compound; system; functional; remark; E_B(Zn 2p3/2) (adsorbate-free surface E_vac = 0, calibrated to one experimental line) [eV]
hydroxylated wurtzite ZnO(0001), with 5.6 bridging OH per nm²; "surface Zn atom (bonded to 4 O; 1.3 Å below the adsorbate-free surface's top heavy atom; one of 3 alike) beside reacted AlEt3 (split into C4H10Al (on O) and C2H5 (on Zn)), coverage 0.92 per nm²"; PBEsol ΔSCF on r2SCAN+rVV10 geometries; "its lab check passed, but had no case like this; the slab has an unscreened polarization field; the slab's own field lowers the top's lines by roughly 0.2 eV against the substrate's; its calibration, in a metal, may not carry over; other products may be lower"; 1024.42